Computed values

formula	symmetry	system	functional	remark	result
Na4PtO5	I4/m	-	r2SCAN	-	formation energy -1.2 eV/atom
BeB10C4	C2	(11-2) surface	r2SCAN	may be polar	E_surf 2.5 J/m^2
Nd2MgGeO6	P21/c	-	r2SCAN	4f levels left out	theoretical minimum direct band gap 5.50 eV
Zn16Sn15TeO48	R3	-	r2SCANh	-	theoretical band gap with SOC 2.06 eV; crystallographic density Dx 6.87 g/cc; formation energy with respect to competing phases 51 meV atom⁻¹
CuZn2CoS4	I-42m	-	r2SCAN	-	volume per atom 19 Å^3/atom
Zr9Be8PbSi8Bi	P3m1	-	r2SCAN	-	flatness of the equilibrium crystal shape 6.31; percentage of total facet area from the dominant form in the equilibrium morphology 76 %; mean surface energy of the equilibrium morphology 0.75 J/m^2
Zn4GeTe5	P3m1	-	r2SCAN+rVV10	-	volume per atom 28 Å^3/atom
ScNiPt6	Fm-3m	-	r2SCAN	the magnetic order is undecided	net magnetization 0.3 μB/atom